| crystal | space group | case | theory | result |
|---|---|---|---|---|
| cubic Mo3Co | Pm-3n, no. 223 | substitutional palladium impurity at the cobalt site, sublattice concentration 1/8 | DFT (PBEsol) | cell parameter a 4.846 Å; ⟨d⟩ from the doped site to its 12 NNs 2.758 Å; relative change in volume per atom 0.950 % |
| rhombohedral Zn3Ga5 | R-3m, no. 166 | substitutional cadmium impurity at the zinc site, sublattice concentration 1/12 | r2SCAN meta-GGA | cell parameter a 6.268 Å; lattice parameter c 11.97 Å; ⟨d⟩ from the doped site to its 6 NNs 2.799 Å; relative change in volume per atom 1.795 % |
| trigonal NbW3S3Se5 | P3m1, no. 156 | substitutional nitrogen impurity at the sulfur site (site 1 of 3), sublattice concentration 1/9 | r²SCAN+D3(BJ) | cell parameter a 3.280 Å; lattice parameter c 25.37 Å; ⟨d⟩ from the doped site to its 3 NNs 2.012 Å; relative change in volume per atom -0.748 % |
| B20 RuSi | - | substitutional iridium impurity at the ruthenium site, x_Ir = 25% | r2SCAN meta-GGA | cell parameter a 4.723 Å; ⟨d⟩ from the doped site to its 13 NNs 2.706 Å; relative change in volume per atom 1.186 % |
| trigonal HfSnS3Se | P3m1, no. 156 | substitutional arsenic impurity at the sulfur site (site 4 of 6), sublattice concentration 1/18 | r²SCAN+D3(BJ) | cell parameter a 3.680 Å; lattice parameter c 24.30 Å; ⟨d⟩ from the doped site to its 3 NNs 2.706 Å; relative change in volume per atom 0.604 % |
| monoclinic Al8P2As3Sb3 | Cm, no. 8 | - | r2SCAN meta-GGA | cell parameter a 26.90 Å; cell parameter along the b axis 4.110 Å; lattice parameter c 7.125 Å |
| rhombohedral Ga2Al5Sb7 | R3m, no. 160 | substitutional lead impurity at the aluminum site (site 3 of 5), x_Pb = 20% | r2SCAN meta-GGA | cell parameter a 4.391 Å; lattice parameter c 77.79 Å; ⟨d⟩ from the doped site to its 4 NNs 2.998 Å; relative change in volume per atom 5.570 % |
| HgZn4Se2Te3 | R3m | - | HSE06 hybrid DFT | cell parameter a 4.280 Å; lattice parameter c 52.67 Å; crystal density 5.980 g/cm^3; average nearest-neighbor distance 2.592 Å; minimum distance between any two atoms 2.475 Å |